DFT results

Pb2RaTeSe2(010) surface (Cmcm) / r²SCAN+rVV10 / γ_surf: 0.17 J/m²